ordered Ge0.5Si0.5S2 in I-4, tetragonal was studied in r²SCANh, where its volume equals 23.2 Å³ per atom.
Within HSE06, β-cristobalite-type GeO2 in I-42d, tetragonal is found to have a calculated direct band gap of 6.00 eV and a ρ_calc of 3.50 g/cm3. As measured, GeO2 (rutile, P42/mnm) has a band gap of 4.68 eV. As measured, GeO2 (α, tetragonal, P42/mnm) has a density of 6.239 g/cm³ (293 K).
CsNi2B2 in C2/m, monoclinic was studied in r²SCAN, where its ρ_calc equals 4.91 g/cm3, its formation energy ΔEcp relative to the most competing phases equals 17 meV per atom, its atomization energy per atom equals 4.65 eV atom⁻¹ and its N(EF) equals 0.29 per eV per atom.
Within r²SCAN, Sc2GaTe in Cmcm, orthorhombic is found to have a ρ_calc of 5.28 g/cm3, a formation energy ΔEcp relative to the most competing phases of 3 meV per atom, an atomization energy per atom of 4.31 eV atom⁻¹ and a N(EF) of 0.69 per eV per atom.